Simulation summary

LiSr6Al6SbO18 in R-3, carriers: electrons
functional: DFT-HSE06
minimum eigenvalue of the electron effective mass tensor at the HSE06 level: 0.47 m0
maximum eigenvalue of the electron effective mass tensor at the HSE06 level: 0.49 m0
HSE06 electron DOS mass: 0.47 m0
assured conduction-band density of states effective mass at the HSE06 level: 0.47 m0
electron Fermi-surface complexity factor calculated with the HSE06 hybrid functional: 1
assured n-type complexity factor calculated with the HSE06 hybrid functional: 1

Ba2SiSb4 in I-42d, temperature: 300, bands: hse06, carriers: holes, doping: 19
functional: r²SCAN's bands fitted to HSE06's (with spin-orbit coupling)
bandgap of the input band structure (HSE06 with SOC): 0.52 eV

HgGa2Se2 in R-3m
functional: DD-RSH-CAM with spin-orbit coupling
calculated E_g^dir − E_g (DD-RSH-CAM): 0.17 eV

Sc2VMoC4 in R-3m
functional: DFT-r2SCAN
bulk modulus K: 231 GPa